DFT results

Compound & Case & Method & Remark & min. d(O–Ir), adsorbate O to surface Ir [angstrom] & min. d(C–Ir), adsorbate C to surface Ir [angstrom] & min. d(C–O), adsorbate C to surface O [angstrom] & Largest change in C-O bond length on adsorption [angstrom] & Largest change in C-C bond length on adsorption [angstrom] & Largest change in O-H bond length on adsorption [angstrom] \\
\hline
trifluoroacetylacetone (enol) adsorbed on Ir(111), with a quarter layer of O in fcc hollows (2×2) & coverage 0.98 per nm², intact & r²SCAN+rVV10 & a bond of the surface opens & 2.16 & 2.13 & 1.32 & 0.191 & 0.186 & -0.055 \\